Computed values

- α-cristobalite SiO2(101) slab bearing 4.9 single silanols (≡Si-OH) per square nanometer of surface, band of the antisymmetric deformation of CH3 bonded to Si (4 modes per cell) at the reacting site after the step O-H* + SiMe3(OMe) → O-SiMe2(OMe)* + CH4, 1.6 nm² supercell: rev-vdW-DF2 (remark: not checked against measurements; the product may have lower forms) per-cell infrared absorption intensity for light polarized normal to the surface 6.3 km/mol